First-principles data

Calculations on bulk polar orthorhombic (Pmn21) HfO2 with r²SCAN+rVV10 (remark: not checked against measurements) yield a volume per cation of 33.09 Å³ and an excess energy over the monoclinic bulk crystal (space group P21/c) of 109.9 meV per cation.